Simulation summary

Compound  Case  Theory  Remark  Result
monoclinic HfO2  Ba_{Hf}–V_{O} pair, 3-fold Hf-coordinated O site, mean distance 2.08 Å, total magnetic moment 1 μB for q = +1 and 0 μB for q = 0  HSE06 + one-dimensional multiphonon theory  one charge is never the lowest (negative U); the host also self-traps holes; from an extrapolated curve; near or past the s-wave limit, so it only shows fast capture; such values missed their lab check badly, and real capture can be far faster  direct multiphonon hole capture cross-section at 300 K, charge state 0 2.9e-14 cm²; direct multiphonon hole capture cross-section at 150 K, charge state 0 3.5e-14 cm²; direct multiphonon hole capture cross-section at 450 K, charge state 0 2.6e-14 cm²; C_p (300 K, direct multiphonon capture, defect charge q = 0 before capture) 1.9e-07 cm³/s; thermal activation energy of σ_p near 300 K, hole capture by the defect in charge state 0 -0.01 eV
beta-SiC  Rh_{Si}, spin state with total moment 0 μB for defect charge +1 and 1 μB for defect charge 0  HISS + one-dimensional multiphonon theory with HSE06 coupling  the carrier changes its orbital on the way; other routes probably dominate; such values missed their lab check badly, and real capture can be far faster  direct multiphonon hole capture cross-section at 300 K, charge state 0 2.1e-24 cm²